Calculated properties

## Ga₂MgN₄Sn (space group I4̄), (001) face
r2SCAN results
remark: may be polar
surface energy γ: 2.37 J/m²

## Fe4CoAl (space group P4/mmm), (101) surface
r2SCAN results
surface energy γ: 2.32 J/m²

## FeGe₂Mn (space group P2₁), (010) face
r2SCAN results
surface energy γ: 0.99 J/m²

## KO₃RbSi (space group Ama2), (010) face
r2SCAN results
remark: perhaps lowered by a distortion
surface energy γ: 0.52 J/m²

## AlCu₄Y (space group Cmmm), (010) face
r2SCAN results
surface energy γ: 1.51 J/m²

## Ge₂La₃Si₂ (space group C2/m), (112̄) face
r2SCAN results
surface energy γ: 0.82 J/m²

## Zr2SnC MAX phase (space group P63/mmc), (10-11) surface
r2SCAN results
surface energy γ: 1.76 J/m²

## SiTa₂ (space group I4/mcm), (103) face
r2SCAN results
surface energy γ: 2.88 J/m²

## CaPtGe (space group P213), (201) surface
r2SCAN results
surface energy γ: 1.01 J/m²

## NaP₅ (space group Pnma), (101) face
r2SCAN results
surface energy γ: 0.46 J/m²

## BaCl₂O₆ (space group Fdd2), (110) face
r2SCAN results
surface energy γ: 0.25 J/m²

## NaCu3Ni4O12 (space group Im-3), (310) surface
r2SCAN results
surface energy γ: 1.35 J/m²

## B₄Fe₂Mn (space group Immm), (114) face
r2SCAN results
surface energy γ: 2.21 J/m²

## dolomite C₂CaMgO₆ (space group R3̄), (101̄7) face
r2SCAN results
surface energy γ: 0.73 J/m²

## BaI₃Rb (space group R3̄), (011̄2) face
r2SCAN results
surface energy γ: 0.13 J/m²

## LiORb (space group Pnma), (001) face
r2SCAN results
surface energy γ: 0.28 J/m²

## wurtz-stannite Ag₂CdS₄Si, (010) face
r2SCAN+rVV10 results
surface energy γ: 0.35 J/m²

## kesterite BeCu₂Se₄Sn, (100) face
r2SCAN results
surface energy γ: 0.65 J/m²

## GdHg₃ (space group P6₃/mmc), (101̄0) face
r2SCAN results
surface energy γ: 0.61 J/m²

## TiV₅ (space group P1̄), (101̄) face
r2SCAN results
surface energy γ: 2.44 J/m²

## Ti6C3O2 (space group C2/m), (001) surface
r2SCAN results
surface energy γ: 1.95 J/m²

## KPtBi2 (space group R3m), (0001) surface
r2SCAN results
surface energy γ: 0.36 J/m²

## As₂CaP (space group P1̄), (100) face
r2SCAN+rVV10 results
surface energy γ: 0.58 J/m²

## Mo₃Ni₂O₈ (space group P6₃mc), (0001) face
r2SCAN+U results
remark: may be polar
surface energy γ: 1.11 J/m²

## Ca₂F₆Mn (space group P3̄m1), (101̄0) face
r2SCAN+U results
surface energy γ: 0.64 J/m²

## Cd4SeS3 (space group Pmn21), (100) surface
r2SCAN+rVV10 results
surface energy γ: 0.52 J/m²

## Bi₃NdTi (space group Pbcm), (210) face
r2SCAN+rVV10 results
surface energy γ: 0.98 J/m²

## Ta2WRu (space group Fm-3m), (331) surface
r2SCAN results
surface energy γ: 3.35 J/m²

## cubic AlF₆K₂Li, (100) face
r2SCAN results
surface energy γ: 0.56 J/m²

## Cd₂P₃SbSi₂ (space group C2), (001) face
r2SCAN results
remark: may be polar
surface energy γ: 0.81 J/m²

## B₆Nb₂Ta₃ (space group Cmmm), (111) face
r2SCAN results
surface energy γ: 3.04 J/m²

## CF₂N₂Sr₂ (space group P3̄m1), (011̄1) face
r2SCAN+rVV10 results
surface energy γ: 0.50 J/m²